tetragonal Dy₂AlGe₂ in P4/mbm, tetragonal | DFT (PBE) (remark: 4f moments left out) | net magnetic moment 0.00 μB/atom
orthorhombic RbAuSb in Cmcm, orthorhombic | r2SCAN meta-GGA | formation energy -0.52 eV/atom
tetragonal MgFeCrO₄ in P4₁22, tetragonal, transition: Curie | r2SCAN linear response | mean-field Curie temperature by linear response 566 K | Curie-Weiss temperature by linear response -539 K | magnon bandwidth by linear response 112 meV | spin-wave stiffness by linear response 497 meV Å²
KOsBr5 in Cmmm | r2SCAN meta-GGA | formation energy -0.61 eV/atom
CrTe in P-3m1 | r2SCAN+rVV10 | largest atomic moment 3.73 μB | magnetisation 0.80 T | size of the spin polarisation at Fermi level 100 % | lead of parallel spins over the best other order 25 meV per magnetic atom; vs expt.: CrTe (NiAs type, P63/mmc): ordered moment 2.45 μB (for Cr); CrTe (P63/mmc): saturation magnetisation 0.302 T (298 K)
orthorhombic BaCO₃ in Pmmn, orthorhombic | DFT (PBE) | net magnetic moment 0.00 μB/atom
tetragonal KSrBi in P4/nmm, tetragonal | r2SCAN meta-GGA | volume 46.1 Å³/atom
monoclinic MgAl₂H₈ in C2/m, monoclinic | vdW-DF-cx | volume 9.3 Å³/atom
tetragonal HfNbGe in I4/mmm, tetragonal | r2SCAN meta-GGA | density 10.44 g/cm³ | cohesive energy 6.25 eV/atom | states at Fermi level 0.445 per eV per atom
trigonal Li₂Mg₄GeAs₂ in P3m1, trigonal | r2SCAN meta-GGA | calculated band gap 0.75 eV
rhombohedral LiFe₂F₆ in R3, rhombohedral | r2SCAN meta-GGA | net magnetic moment 0.00 μB/atom
tetragonal La₂Rh₂Pb in P4/mbm, tetragonal | r2SCAN meta-GGA | density 9.67 g/cm³ | cohesive energy 5.09 eV/atom | states at Fermi level 0.56 per eV per atom
orthorhombic NaPd₂AlO₆ in Cmcm, orthorhombic | r2SCAN+rVV10 | calculated least direct gap 2.32 eV
tetragonal RaBaHf₂O₆ in P4/mmm, tetragonal | HSE06 hybrid DFT | volume 14.8 Å³/atom
tetragonal CrCo₅Ge₂ in P4/mmm, tetragonal | DFT (PBE) | largest atomic moment 2.07 μB | magnetisation 1.00 T | size of the spin polarisation at Fermi level 6 % | lead of parallel spins over the best other order 65 meV per magnetic atom
orthorhombic CsInBr₂ in Imma, orthorhombic | r2SCAN meta-GGA | net magnetic moment 0.00 μB/atom